{"formula": "first intermediate in the aqueous cleavage of the Si-O bond of Si(OSiH3)F2-OSiH3 (a cluster model of SiO2) by water (helped by acetic acid)", "case": "3 further explicit waters, etchant at 1 mol/L, associative path; at this point: adduct", "xc": "B3LYP-D4/C-PCM", "Si-O distance (bond to the leaving group) [Å]": 1.659}
{"formula": "transition state in the aqueous cleavage of the Si-O bond of Si(OSiH3)2(CH3)-OSiH3 (a cluster model of a low-k organosilicate) by water (helped by HF)", "case": "3 further explicit waters, etchant at 1 mol/L, direct path with no adduct; at this point: Si-O forms, Si-O breaks and 5 H transfers", "xc": "B3LYP-D4/C-PCM", "Si-O distance (bond to the leaving group) [Å]": 1.871, "magnitude of the imaginary frequency [cm-1]": 457, "Si-O distance (forming bond) [Å]": 1.899, "angle between the forming bond and the bond to the leaving group [degrees]": 177}
{"formula": "the intermediate in the aqueous cleavage of the Si-O bond of Si(CH3)2(OSi(CH3)3)-OSi(CH3)3 by OH⁻", "case": "3 further explicit waters, etchant at 1 mol/L, associative path; at this point: adduct", "xc": "B3LYP-D4/C-PCM", "Si-O distance (bond to the leaving group) [Å]": 1.818}
{"formula": "first intermediate in the aqueous cleavage of the Si-O bond of Si(OH)3-OGa(OH)2(H2O) (a cluster model of a silicate of Ga) by HF", "case": "3 further explicit waters, etchant at 1 mol/L, associative path; at this point: adduct", "xc": "B3LYP-D4/C-PCM", "Si-O distance (bond to the leaving group) [Å]": 1.633, "Si-F distance (new bond) [Å]": 1.884, "angle between the new bond and the bond to the leaving group [degrees]": 90}
{"formula": "the third transition state in the aqueous cleavage of the Si-O bond of SiF2-O in the ring SiF2O(SiH2O)3 (a cluster model of SiO2) by HF with H3O⁺", "case": "3 further explicit waters, etchant at 1 mol/L, its parts already together, associative path; at this point: Si-O breaks", "xc": "B3LYP-D4/C-PCM", "Si-O distance (bond to the leaving group) [Å]": 2.195, "magnitude of the imaginary frequency [cm-1]": 159}
{"formula": "second intermediate state on the reaction path for Si–O bond rupture by H3PO4 in water-solvated Si(OSiH3)3-OH (cluster model for SiO2)", "case": "3 further explicit waters, etchant at 1 mol/L, associative path; at this point: adduct", "xc": "B3LYP-D4/C-PCM", "Si-O distance (bond to the leaving group) [Å]": 2.002}
{"formula": "first transition state in the aqueous cleavage of the Si-O bond of Si(C2H5)(OH)2-OSiH3 (a cluster model of a low-k film or a silane's monolayer) by HF with H3O⁺", "case": "3 further explicit waters, etchant at 1 mol/L, its parts already together, associative path; at this point: Si-F forms and 3 H transfers", "xc": "B3LYP-D4/C-PCM", "Si-O distance (bond to the leaving group) [Å]": 1.623, "magnitude of the imaginary frequency [cm-1]": 260, "Si-F distance (forming bond) [Å]": 2.310, "angle between the forming bond and the bond to the leaving group [degrees]": 83}
{"formula": "second TS in the aqueous Si-O bond-breaking reaction between NH3 and the Si(OSiH3)2(OH)-OSiH3 cluster model of SiO2", "case": "3 further explicit waters, etchant at 1 mol/L, associative path; at this point: Si-O forms", "xc": "B3LYP-D4/C-PCM", "Si-O distance (bond to the leaving group) [Å]": 1.715, "magnitude of the imaginary frequency [cm-1]": 74, "Si-O distance (forming bond) [Å]": 2.469, "angle between the forming bond and the bond to the leaving group [degrees]": 85}
{"formula": "intermediate in the aqueous cleavage of the Si-O bond of Si(C2H5)(OH)2-OSiH3 (a cluster model of a low-k film or a silane's monolayer) by acid hydrolysis with H3O⁺", "case": "3 further explicit waters, etchant at 1 mol/L, associative path; at this point: adduct", "xc": "B3LYP-D4/C-PCM", "Si-O distance (bond to the leaving group) [Å]": 1.834}
{"formula": "the third intermediate in the aqueous cleavage of the Si-O bond of SiF3-OSi(OH)2F (a cluster model of SiO2) by HF with H3O⁺", "case": "3 further explicit waters, etchant at 1 mol/L, its parts already together, associative path; at this point: adduct", "xc": "B3LYP-D4/C-PCM", "Si-O distance (bond to the leaving group) [Å]": 1.959}
{"formula": "first transition state in the aqueous cleavage of the Si-O bond of Si(OH)3-OSi(OH)3 (a cluster model of SiO2) by acetic acid", "case": "3 further explicit waters, etchant at 1 mol/L, associative path; at this point: Si-O forms", "xc": "B3LYP-D4/C-PCM", "Si-O distance (bond to the leaving group) [Å]": 1.653, "magnitude of the imaginary frequency [cm-1]": 92, "Si-O distance (forming bond) [Å]": 2.125, "angle between the forming bond and the bond to the leaving group [degrees]": 83}
{"formula": "solute Si(OH)3-OSi(OSiH3)3 in liquid H2O", "case": "prior to attack on the bond marked by the dash", "xc": "B3LYP-D4/C-PCM", "Si-O distance (bond to the leaving group) [Å]": 1.629}
{"formula": "fourth transition state in the aqueous cleavage of the Si-O bond of Si(OH)F2-OSiH3 (a cluster model of SiO2) by water (helped by HF)", "case": "3 further explicit waters, etchant at 1 mol/L, associative path; at this point: Si-O breaks", "xc": "B3LYP-D4/C-PCM", "Si-O distance (bond to the leaving group) [Å]": 2.232, "magnitude of the imaginary frequency [cm-1]": 144}
{"formula": "gas-phase proton-transfer reaction SiH2Cl2 + H2O2 → SiH2ClOOH + HCl", "xc": "ωB97X-D3(BJ)", "Si-O distance (new bond in the first product) [Å]": 1.67, "Si-O Mayer bond order (new bond in the first product)": 1.18, "Hirshfeld charge on the Si in the first product [e]": 0.40, "H-Cl distance (new bond in the second product) [Å]": 1.28, "H-Cl Mayer bond order (new bond in the second product)": 0.99}
{"formula": "first transition state in the aqueous cleavage of the Si-O bond of Si(OSiH3)F2-OSiH3 (a cluster model of SiO2) by water (helped by H2PO4⁻)", "case": "3 further explicit waters, etchant at 1 mol/L, associative path; at this point: Si-O forms", "xc": "B3LYP-D4/C-PCM", "Si-O distance (bond to the leaving group) [Å]": 1.628, "magnitude of the imaginary frequency [cm-1]": 158, "Si-O distance (forming bond) [Å]": 2.346, "angle between the forming bond and the bond to the leaving group [degrees]": 82}
{"formula": "first transition state in the aqueous cleavage of the Si-O bond of Si(OH)F2-OSiH3 (a cluster model of SiO2) by two HF", "case": "3 further explicit waters, etchant at 1 mol/L, its parts already together, associative path; at this point: Si-F forms", "xc": "B3LYP-D4/C-PCM", "Si-O distance (bond to the leaving group) [Å]": 1.614, "magnitude of the imaginary frequency [cm-1]": 171, "Si-F distance (forming bond) [Å]": 2.240, "angle between the forming bond and the bond to the leaving group [degrees]": 83}